Formula	Space group	Method	Computed bandgap [eV]
Sb4SeTe5	P-1	SCAN	0.0